First-principles data

GFN1-xTB (tight binding) gives GeSiC₃ (Imm2) a cell volume per atom of 10.5 Å³ per atom.
PBEsol predicts that MoZr₂B₆ (P6/mmm) has a DOS near EF (about ±0.2 eV) of 0.432 states/eV per atom, a modulus of rigidity (Hill average) of 194.3 GPa, a VRH-averaged elastic modulus E of 469.4 GPa, an elastic modulus C11 of 571.6 GPa, an elastic modulus C12 of 68.75 GPa and an elastic modulus C13 of 198.6 GPa.
HSE06 gives Zn₂CaRb₂Se₂S₂ (Cm) a modulus of rigidity (Hill average) of 16.35 GPa, a VRH-averaged elastic modulus E of 40.92 GPa, a mixing energy relative to Rb₂CaZn₂Se₄ and Rb₂CaZn₂S₄ in the C2/m structure of 4.836 meV atom⁻¹, a ν (Hill average) of 0.252, a polycrystalline longitudinal elastic wave velocity vl of 3.584 km/s and a transverse wave speed cT in a polycrystalline solid of 2.064 km/s.
PET-OMat-S (machine-learned potential) predicts that v(Cu)× (9-fold site) in Zn₇Cu₄La₃ (C2/m) (pure-element reservoirs, 28-atom supercell) has a ΔEf of 0.60 eV.
HSE06 gives SrCa5O6 (C2/m) a cell volume per atom of 14.4 Å³ per atom.
PBEsol gives Li4AgCu (Amm2) (remark: doubtful: the cell and its end members may not have kept one structure) a mixing energy relative to Ag₅Cu and Li₅Cu in the Amm2 structure of -98.01 meV atom⁻¹.
r2SCAN+SOC predicts that Au(Pd) in Ni₂PtPdGe₂ (P4mm) (1 out of 4) has a DOS near EF (about ±0.4 eV) of 0.281 states/eV per atom.
LAK gives K2TeS3 (P21/c) (remark: doubtful: it includes the strain energy of another functional's geometry) an E_form of -0.96 eV/atom.
HSE06 gives ZnHgMg₂Te₄ (P4̄m2) a calculated widest gap in the density of states around EF of 1.817 eV and a calculated HOMO-LUMO energy gap ΔEHL of 1.817 eV.
GFN1-xTB (tight binding) predicts that Ga(Si) (next to 3 C) in Ge₂SiC (Pm) (1 out of 6) has a DOS near EF (about ±0.4 eV) of 0.164 states/eV per atom.
BEEF-vdW predicts that CoIr₂Ru₃(101̄0) surface (P3̄m1) (6.9 Å thick layer) (remark: doubtful: it includes the strain energy of another functional's geometry) has a γ_surf of 2.77 J/m².
HSE06 predicts that the (010) surface of Ge6SiC (Cm) (3.8 Å film) has a valence band maximum below the vacuum level of 5.22 eV.